First-principles data

When Bi2Hf3P2Zr in P3m1 is calculated with LDA, the mean atomic volume is 21 Å3/atom.